Calculated properties

cubic NbCoRuIn in F-43m by r2SCAN => average volume per atom 15.4 A^3/atom
cubic Y5Ru3Ga2 in I213 by r2SCAN => average volume per atom 22.0 A^3/atom
tetragonal Fr2RaU2O7 in I4/mmm by r²SCAN+U => average volume per atom 20.0 A^3/atom
tetragonal SrMg2Hf2O7 in I4/mmm by r2SCAN => average volume per atom 12.4 A^3/atom